| Formula | Case | Theory | Remark | Result |
|---|---|---|---|---|
| single Mo impurity in carbon-doped silicon oxide (SiCOH) with 25% CH₂ bridging | charge +2, Fermi level at mid-gap, mean over cells' lowest sites | HSE06 on r2SCAN geometries | not checked against measurements; the glass is a bond-switching model | solution energy referenced to the isolated Mo atom 0.39 eV |
| organosilicate glass (SiCOH) with CH2 as a quarter of its bridges (modelled as Si32C16O48H32) | one HCl molecule, at one cell's lowest site, centred 2.56 Å from the nearest atom of the undisturbed glass, closest contact H to O 1.74 Å | rev-vdW-DF2 on r2SCAN+rVV10 geometries | not checked against measurements; the glass is a bond-switching model | E_sol (vs. free gas, < 0 if bound) -0.45 eV |